First-principles data

According to rev-vdW-DF2, BiCdO2Cl [P4mm] has a calculated least direct gap of 2.47 eV.
At the DFT-HSE06 level, Bi3SBr7 [P3m1] shows a calculated least direct gap of 3.15 eV.
At the DFT-HSE06 level, Cs2NaInF6 [Fm-3m] shows a calculated least direct gap of 7.97 eV.
According to DFT-HSE06, Cs$_{3}$SrAlSn$_{3}$ [#36] has a calculated least direct gap of 1.24 eV.
According to DFT-PBE, GaMo4Se8 [R3m] has a calculated least direct gap of 0.28 eV.
At the DFT-HSE06 level, SrCeN$_{2}$ [#129] shows a calculated least direct gap of 0.98 eV.
At the r²SCAN+rVV10 level, cuprous ferrite [#33] shows a calculated least direct gap of 0.95 eV.
At the DFT-HSE06 level, NbI$_{2}$Br$_{2}$ [#71] shows a calculated least direct gap of 1.76 eV.